r2SCAN, for the best-conducting or the mean polarisation run on Sc3SbSe2 in C2/c, No. 15 (remark: above a zero of ε1 at 1.48 eV that is too damped to count) finished: E_pl of the lowest plasmon mode (best-conducting or average polarization) = 17.71 eV
r2SCAN, for the best-conducting or the mean polarisation run on Nb7Mo5 in Cmmm, No. 65 finished: E_pl of the lowest plasmon mode (best-conducting or average polarization) = 11.01 eV
r2SCAN, for the best-conducting or the mean polarisation run on Hf5NbN6 in C2/m, No. 12 (remark: above a zero of ε1 at 0.61 eV that is too damped to count) finished: E_pl of the lowest plasmon mode (best-conducting or average polarization) = 3.69 eV
r2SCAN, for the best-conducting or the mean polarisation run on L21 Fe2CrAl (remark: above a zero of ε1 at 1.37 eV that is too damped to count) finished: E_pl of the lowest plasmon mode (best-conducting or average polarization) = 18.20 eV